Computed values

crystal  symmetry  case  method  uniaxial stress (tension positive) [GPa]
CaRh3Ge2  P6/mmm  -3% uniaxial strain along [0001]  OFR2  -7.482
hexagonal manganese diboride  No. 191  under uniaxial strain of +2.4% in the [0001] direction, other dimensions fixed  DFT-LDA  8.222